harmonic transition-state theory on r2SCAN+rVV10//rev-vdW-DF2 run on the reaction MoOBr4* → MoBr4* + O* on Si-terminated hexagonal MoSi2(10-11) (remark: the same calculation in rev-vdW-DF2 missed its lab check on barriers; the surface itself rearranges; only an estimate, as no saddle converged; further bonds break past the saddle) finished: log10 kf(200 °C) in s⁻¹ = 6.9, log10 kf(300 °C) in s⁻¹ = 8.0, log10 kf(400 °C) in s⁻¹ = 8.7, log10 of the reverse rate coefficient in s⁻¹ per surface site at 300 °C, for unit coverages of the reacting species = 2.4
r2SCAN run on InGaZnO4 (amorphous), O atom (bonded to 1 In, 1 Ga and 2 Zn; 3.90 Å from the defect) at interstitial H (charge -1; as H on metal; nearest metals Zn at 1.7 Å, Zn at 1.8 Å, Ga at 3.0 Å, Ga at 3.0 Å and Zn at 3.2 Å) (remark: such values missed their lab check; a learned potential made the glass; usually not the lowest form at this charge; the sign means little, as η is near 1) finished: C_Q (e²qQ/h) of ¹⁷O = -1.48 MHz, asymmetry ηQ of the quadrupole coupling tensor = 0.92
r2SCAN with HSE06 band edges run on B-Ta2O5, boron interstitial, optimal growth conditions for doping, B at -0.82 eV on a chemical-potential scale where the pure element is 0 (remark: a lower state may be missing; not checked against measurements) finished: E_form at the VBM (q = +3) = -9.64 eV, defect formation energy at mid-gap = -2.53 eV
r2SCAN+rVV10 run on hydroxylated α-cristobalite SiO2(101) (single silanols, 4.9 OH/nm²), band of the bend of OH bonded to Si (mixed with the rock of CH3 bonded to C; the highest in wavenumber of 3 such; one mode per cell) at the reacting site after the step O-H* + Mo(NtBu)2(NMe2)2 → O-Mo(NtBu)2(NMe2)* + HNMe2, cell area 1.6 nm² (remark: not checked against measurements; the product may have lower forms) finished: integrated IR absorption intensity per cell, polarised along the surface normal = 28 km/mol